Formula & Space group & measured & Theory & Formation enthalpy [eV/atom] \\
\hline
La$_{2}$ZrO$_{5}$ & Pmmn & - & DFT-r2SCAN & -3.65 \\
CaZn2CoTe4 & Pmn21 & - & DFT-r2SCAN & -0.74 \\
FeCuC & C2/m & - & DFT-r2SCAN & 0.10 \\
GeNbSbO5 & P21/c & - & r²SCAN+rVV10 & -2.03 \\
Gd2VO5 & P21/c & - & r²SCAN+U & -3.35 \\
monoclinic CuF$_{2}$ & - & formation enthalpy -542.7 kJ/mol (298 K) & DFT-r2SCAN & -1.84 \\
BaNiTiO$_{4}$ & I4/mmm & - & r²SCAN+U & -2.61 \\
Mg6Ti8N7 & R-3m & - & DFT-r2SCAN & -1.30 \\
Sc$_{4}$Mg$_{3}$Ag$_{3}$ & P4mm & - & DFT-r2SCAN & -0.17 \\
Al$_{2}$Ge & Pmma & - & DFT-r2SCAN & 0.02 \\
NiBSb$_{2}$ & P2/m & - & r²SCAN+rVV10 & -0.01 \\
Fe$_{3}$GaO$_{4}$F$_{4}$ & Pmc2$_{1}$ & - & r²SCAN+U & -2.18 \\